First-principles data

| Compound | Space group | Case | Theory | Result |
|---|---|---|---|---|
| Ca2RhTaO6 | P21/c | electrons | r²SCAN with spin–orbit coupling | thermoelectric power (TEP) at 900 K with doping of 1e+18 per cubic centimetre -749 μV K⁻¹; thermoelectric power (TEP) at 900 K with doping of 1e+19 per cubic centimetre -551 μV K⁻¹; thermoelectric power (TEP) at 900 K with doping of 1e+20 per cubic centimetre -354 μV K⁻¹; thermoelectric power (TEP) at 900 K with doping of 1e+21 per cubic centimetre -160 μV K⁻¹ |
| GeZr2 | #189 | - | r2SCAN | average on-site harmonic force constant for zirconium 159 N/m; average on-site harmonic force constant for germanium 146 N/m |